* N replacing O, plus added H, near the interface of an amorphous HfO2 layer on amorphous InGaZn4O7, 0.5 Å into the amorphous InGaZn4O7 from interface 1: r2SCAN (remark: one site in one model; the defect moves or rebonds away from this site; the passivant doesn't stay bonded at the defect; includes a wider rearrangement of the stack; its depth differs with its charge; not checked against measurements) H binding energy relative to interstitial H 5.8 Å into a-InGaZn4O7, positive if bound, E_F at midgap of a-InGaZn4O7 0.10 eV